When orthorhombic BeB₂N₂ (space group Pnnm, orthorhombic) is calculated with r2SCAN meta-GGA, the bulk modulus B0 is 291 GPa.

When cubic TaVMn₂ (space group Fm3̄m, cubic) is calculated with r2SCAN meta-GGA, the bulk modulus B0 is 252 GPa.

We ran r²SCAN+U on monoclinic NaV(SO₄)F₂ (space group P2₁/c, monoclinic) and found that its bulk modulus B0 is 48 GPa.

We ran r²SCAN+U on Fe2GaCrO6 (space group R3) and found that its bulk modulus B0 is 225 GPa.

We ran r2SCAN meta-GGA on ReN2 (space group C2/m) and found that its bulk modulus B0 is 395 GPa.

We ran r²SCAN+U on tetragonal Li₂Ni₅MnO₈ (space group P4₂/mmc, tetragonal) and found that its bulk modulus B0 is 178 GPa.

When cubic PtZnSi (space group F4̄3m, cubic) is calculated with r2SCAN meta-GGA, the bulk modulus B0 is 153 GPa.

We ran revTPSS on hexagonal Ti₅BAs₃ (space group P6₃/mcm, hexagonal) and found that its bulk modulus B0 is 159 GPa.